compound  symmetry  method  bulk modulus [GPa]
Co4ZnGa11  P2/m  DFT-PBEsol  116
TmMoO4F  P21/c  r2SCAN+rVV10  102
Rh3S8  R-3  DFT (r2SCAN)  108
Ta12MoO33  C2  r2SCAN+rVV10  192